First-principles data

hexagonal Pd₆SiGe₂ in P6̄, no. 174
functional: DFT-r2SCAN
density of states within about 0.4 eV of the Fermi level: 0.217 states/eV per atom

hexagonal Zr₁₀Al₃Sb₃ in P6̄2m, no. 189, Zn_Al, substitution level 1/6
functional: vdW-DF
density of states within about 0.4 eV of the Fermi level: 0.688 states/eV per atom

double perovskite Ba₂FeMoO₆ in Fm3̄m, no. 225, W_Mo, substitution level 1/4
functional: RPBE
density of states within about 0.4 eV of the Fermi level: 0.219 states/eV per atom
spin polarisation near the Fermi level: -97.83 %
net spin moment of the cell: 16 μB
largest spin moment on one atom: 3.703 μB

trigonal TiZr₂N₃ in P3̄m1, no. 164
functional: DFT (LDA)
density of states within about 0.4 eV of the Fermi level: 0.354 states/eV per atom